Q: What does HISS give for nitrogen substituting for oxygen in amorphous InGaZnO<sub>4</sub> (at an O site with original In–O bond lengths of 2.05, 2.06 and 2.12 Å) (remark: a learned potential made the glass; not checked against measurements, and a related check on crystals missed; one site in one model)?
A: The reaction energy of filling the O vacancy (negative if favourable) (from ½N2, charge 0 when empty and -1 when filled, Fermi level at the conduction band minimum) is 0.06 eV and the reaction energy of filling the O vacancy (negative if favourable) (from ½N2, charge +2 when empty and -1 when filled, Fermi level at the conduction band minimum) is -0.19 eV.